Compound	Space group	System	Theory	Remark	Result	experimental value
cubic perovskite BaMoO3	#221	-	GGA-PBEsol	-	volume 13 Å³/atom	-
Ca3PdN	#221	(110) face	r²SCAN	-	workfunction 2.6 eV	-
ZrTiMo	I4mm	-	r²SCAN	-	volume 18 Å³/atom	-
FeCo2B	#62	(110) face	RPBE	on (110), S next to Co, H to Co and Fe	final-state energy EFS for H2S dissociation (adjacent fragments, RPBE) -1.46 eV	-
NaAgF4	#140	-	DD-RSH-CAM with spin-orbit coupling	-	calculated DD-RSH-CAM direct–fundamental gap difference Eg,dir − Eg 0.11 eV	-
Hf24FeGe15	#44	-	r²SCAN	-	formation energy per atom -0.7 eV/atom	-
Ag2ZnSnSeS3	#8	(11-2) face	r²SCAN	-	specific surface energy 0.5 J m-2	-
CeMg2Si2-type BaPd2As2	-	-	r²SCAN	-	net magnetization 0.0 μ_B/atom	-
ordered AlAs0.5P0.5	#115	Ni_{i} center	r2SCAN, against HSE06's band edges	-	defect donor level below the conduction band edge 1.29 eV; distance of the deepest charge transition level from the closer band edge 0.63 eV	-
ordered GaSb0.5P0.5	#122	-	evGW0	-	calculated Eg 1.7 eV	-
ZnInGaO4	#10	-	HSE	-	volume 12 Å³/atom	-
Ni2MnGa	#139	-	r²SCAN	-	volume 12 Å³/atom	-
NaInGe2O6 pyroxene	-	-	r²SCAN	-	shear modulus G 43 GPa; Young's modulus of elasticity 110 GPa	-
MnPd5	#189	(0001) face	RPBE	on the MnPd2 side of (0001), next to Mn and Pd	dissociation barrier of adsorbed O2 (RPBE) 0.358 eV; final-state energy EFS for O2 dissociation (adjacent fragments, RPBE) -1.96 eV	-
Bi3SbTe6	Cm	-	HSE	-	calculated Eg (direct) 0.79 eV	-
Ti9C4O2	#165	-	r²SCAN	-	shear modulus G 100 GPa; Young's modulus of elasticity 258 GPa	-
Hf6Ni8Be15	#225	(110) face, spin-unpolarized	GGA-PBEsol	-	specific surface energy 2.5 J m-2	-
Ni7Pt4	P-1	(20-1) surface	r²SCAN	-	workfunction 4.9 eV	-
beta-Li3AsO4	-	-	derived from HSE06, and from the study of self-trapping (r2SCAN, with the carrier's self-interaction removed), with any spin-orbit correction	-	calculated energy gap, corrected for any spin-orbit coupling, minus the depth of the self-trapped hole (STH) state measured from the VBM 4.03 eV	-
beta-Ga2O3	-	-	HSE	-	high-frequency dielectric constant 3.58; lowest optical phonon frequency at Γ 112 1/cm; wavenumber of the highest vibrational mode at the Brillouin zone center with TO–LO splitting 800 1/cm	electronic permittivity 3.57 (β)
Y3InO6	#206	-	r2SCAN+rVV10	-	formation energy per atom -3.4 eV/atom	-
LiGe3SbTe5	#160	-	r²SCAN	-	net magnetization 0.0 μ_B/atom	-
ordered AgInTe1.5S0.5	#5	-	a search for surface states (r2SCAN+rVV10)	may differ on a face or cut of like energy	calculated extent of unoccupied surface states into the band gap 0.00 eV; calculated extent of occupied surface states into the band gap 0.00 eV; calculated total extent of surface states into the band gap 0.00 eV	-
CuZn3InS5	P1	-	HSE	-	net magnetization 0.0 μ_B/atom	-